{"formula": "gas-phase reaction GaCl3(C2H4) → GaCl3 + C2H4", "xc": "a collision-limit estimate on r²SCAN-D4//PBE0-D3(BJ)", "remark": "not checked against measurements", "log10 of an upper bound on the high-pressure rate constant in s⁻¹ at 200 °C": 11.7, "log10 of an upper bound on the high-pressure rate constant in s⁻¹ at 300 °C": 12.6}